Formula & Space group & System & Method & Result & experiment \\
\hline
La6CoIn2 & P-62m & - & DFT-r2SCAN & ρ 6.64 g/cm3; formation energy with respect to competing phases 64 meV/atom; crystal binding energy relative to isolated atoms 3.99 eV per atom; density of states at the Fermi level 1.10 per eV per atom & - \\
NaTlS3 & Cm & - & r²SCAN+rVV10 & ρ 4.26 g/cm3; formation energy with respect to competing phases 53 meV/atom; crystal binding energy relative to isolated atoms 3.05 eV per atom & - \\
triclinic Cu$_8$In$_4$Al$_4$SbTe$_{15}$ & P1, No. 1 & - & HSEsol & ρ 5.76 g/cm3; formation energy with respect to competing phases 31 meV/atom & - \\
tetragonal iridium silicide (Ir$_4$Si$_5$) & P-4c2, No. 116 & - & r²SCAN+rVV10 & ρ 11.36 g/cm3; formation energy with respect to competing phases 37 meV/atom; crystal binding energy relative to isolated atoms 6.72 eV per atom & - \\
monoclinic Sr$_{12}$BiCu$_{12}$Sc$_{11}$Se$_{36}$ & C2/m, No. 12 & - & DFT-r2SCAN & ρ 5.39 g/cm3; formation energy with respect to competing phases 4 meV/atom; crystal binding energy relative to isolated atoms 4.49 eV per atom & - \\
Re5Co2 & R-3m & - & DFT-r2SCAN & ρ 17.91 g/cm3; formation energy with respect to competing phases 206 meV/atom; crystal binding energy relative to isolated atoms 6.54 eV per atom; density of states at the Fermi level 0.86 per eV per atom & - \\
orthorhombic Y-Mg-Pd compound YMg$_4$Pd & Pmma, No. 51 & - & MS2 & ρ 3.64 g/cm3; density of states at the Fermi level 0.55 per eV per atom & - \\
monoclinic potassium silver fluoride (K$_3$AgF$_6$) & P2$_1$/c, No. 14 & - & DFT-r2SCAN & ρ 3.23 g/cm3; formation energy with respect to competing phases -13 meV/atom; crystal binding energy relative to isolated atoms 3.41 eV per atom & - \\
monoclinic Ba$_2$GeN & P2$_1$/c, No. 14 & - & r²SCAN+rVV10 & ρ 5.12 g/cm3; formation energy with respect to competing phases 61 meV/atom; crystal binding energy relative to isolated atoms 4.03 eV per atom & - \\
rhombohedral Sr$_2$CuO$_2$Br & R-3m, No. 166 & - & DFT-r2SCAN & ρ 4.36 g/cm3; formation energy with respect to competing phases -4 meV/atom; crystal binding energy relative to isolated atoms 4.69 eV per atom & - \\
tetragonal iron trialuminide & P4$_2$/mnm, No. 136 & - & r²SCAN+rVV10 & ρ 3.74 g/cm3; formation energy with respect to competing phases 26 meV/atom; crystal binding energy relative to isolated atoms 4.23 eV per atom & FeAl3 (C2/m): density = 3.89 g/cm³ \\
tetragonal Dy$_3$Ni$_2$B$_2$N$_3$ & I4/mmm, No. 139 & - & DFT-r2SCAN & ρ 9.28 g/cm3; formation energy with respect to competing phases -4 meV/atom; density of states at the Fermi level 0.26 per eV per atom & - \\
monoclinic W-Al compound WAl$_4$ & Cm, No. 8 & - & DFT-r2SCAN & ρ 6.13 g/cm3; formation energy with respect to competing phases 35 meV/atom; crystal binding energy relative to isolated atoms 4.63 eV per atom; density of states at the Fermi level 0.33 per eV per atom & density = 6.04 g/cm³ (X-ray) \\
Pb2MgO5 & Cmcm & - & DFT-r2SCAN & ρ 7.40 g/cm3; formation energy with respect to competing phases 49 meV/atom; crystal binding energy relative to isolated atoms 4.10 eV per atom & - \\
NaMgN & P4/nmm & - & DFT-r2SCAN & ρ 2.51 g/cm3; formation energy with respect to competing phases 90 meV/atom; crystal binding energy relative to isolated atoms 2.97 eV per atom & - \\
hexagonal zirconium cadmium nitride (Zr$_2$CdN) & P6$_3$/mmc, No. 194 & - & DFT-r2SCAN & ρ 7.31 g/cm3; formation energy with respect to competing phases -2 meV/atom; crystal binding energy relative to isolated atoms 5.39 eV per atom; density of states at the Fermi level 0.37 per eV per atom & - \\
tetragonal tantalum carbide (Ta$_{54}$C) & P4/mmm, No. 123 & NSP calculation & DFT-r2SCAN & ρ 16.57 g/cm3; crystal binding energy relative to isolated atoms 7.91 eV per atom; density of states at the Fermi level 1.152 per eV per atom & - \\
monoclinic lanthanum(III) tungstate & C2/c, No. 15 & - & DFT-r2SCAN & ρ 6.56 g/cm3; formation energy with respect to competing phases -1 meV/atom; crystal binding energy relative to isolated atoms 6.74 eV per atom & density = 6570 kg/m³ \\
Cu4Au5 & I4/mmm & - & DFT-r2SCAN & ρ 15.26 g/cm3; formation energy with respect to competing phases 21 meV/atom; crystal binding energy relative to isolated atoms 3.66 eV per atom; density of states at the Fermi level 0.28 per eV per atom & - \\
monoclinic strontium vanadium nitride (Sr$_2$VN$_3$) & C2/c, No. 15 & - & DFT-r2SCAN & ρ 4.62 g/cm3; formation energy with respect to competing phases -205 meV/atom; crystal binding energy relative to isolated atoms 5.12 eV per atom & - \\
tetragonal tantalum manganese boride (Ta$_2$MnB$_2$) & P4/mbm, No. 127 & - & DFT-r2SCAN & ρ 13.01 g/cm3; formation energy with respect to competing phases 10 meV/atom; crystal binding energy relative to isolated atoms 7.00 eV per atom; density of states at the Fermi level 0.41 per eV per atom & - \\
tetragonal Zr-Hg-In compound Zr$_5$Hg$_2$In & I4/mmm, No. 139 & - & DFT-r2SCAN & ρ 9.26 g/cm3; formation energy with respect to competing phases 8 meV/atom; crystal binding energy relative to isolated atoms 4.24 eV per atom; density of states at the Fermi level 0.79 per eV per atom & - \\
Mg4Sn2N & I41/amd & - & DFT-r2SCAN & ρ 4.44 g/cm3; crystal binding energy relative to isolated atoms 2.94 eV per atom; density of states at the Fermi level 0.333 per eV per atom & - \\
tetragonal Cs$_2$KZrOF$_5$ & I4mm, No. 107 & - & DFT-r2SCAN & ρ 4.19 g/cm3; formation energy with respect to competing phases -5 meV/atom; crystal binding energy relative to isolated atoms 4.90 eV per atom & - \\